First-principles data

Within ωB97X-D3(BJ), the abstraction reaction Al(CH3)3 + Cl → Al(CH2)(CH3)2 + HCl in the gas phase is found to have a partial atomic charge (Hirshfeld) on Al in product 1 of 0.56 e, a d(Cl–H) of the new bond in the second product of 1.28 Å, a Mayer bond order of the new Cl-H bond in the second product of 0.99 and a net charge on Cl in the second product from Hirshfeld population analysis of -0.13 e.